Computed values

1. alpha-Al2O3 (R-3c), Mg on Al's site next to Zr on Al's site, in its lowest form at each charge: r2SCAN (remark: the supercell may bias an open shell's anisotropy; not checked against measurements) dE_f/dε_∥ ((001) biaxial strain, tension positive, charge state -1, E$_F$ = E$_{VBM}$) -542 meV/%, lowest slope of formation energy vs. tensile strain among defect orientations, uniaxial stress along [100], charge -1, Fermi level at the valence band maximum -209 meV/%, upper limit over orientations of the formation energy vs. tensile strain slope, uniaxial stress along [100], charge -1, Fermi energy at the valence band edge -177 meV/%
2. ferroelectric orthorhombic hafnium oxide, N$_{\mathrm{O}}$–Y$_{\mathrm{Hf}}$, most stable geometry for each charge state: r2SCAN (remark: the supercell may bias an open shell's anisotropy; not checked against measurements) dE_f/dε_∥ ((001) biaxial strain, tension positive, charge state +1, E$_F$ = E$_{VBM}$) -209 meV/%, formation energy change per unit tensile strain under [100] uniaxial stress, q = +1, E$_F$ at the valence band maximum -16 meV/%